Calculated properties

DFT (r2SCAN) run on Fe8Al2Si (C2/m) finished: elastic tensor component C46 = 53.3 GPa
r2SCAN+rVV10 shifted to the HSE06 gap run on C13H11Cl2N2Sb (P2_1/m) finished: absorption threshold for vertical transitions at α = 1 μm⁻¹ = 2.99 eV, theoretical E_onset − E_g = 0.09 eV, absorption threshold for vertical transitions at α = 10 μm⁻¹ = 3.12 eV, 589 nm absorption coefficient due to k-conserving transitions = 0.00 per μm, limiting efficiency of a 0.5-micrometre-thick solar cell based on the direct absorption spectrum = 4.4 %